Simulation summary

an O dangling bond (backed by three Hf) with Cl in place of the O near the interface of amorphous HfO2 on monolayer WS2, 1.5 Å into the amorphous HfO2 from interface 2 / HSE06+D3(BJ) (remark: one site in one model; shallow levels aren't counted) / stable charge state across the band gap of monolayer WS$_2$ 0.00 e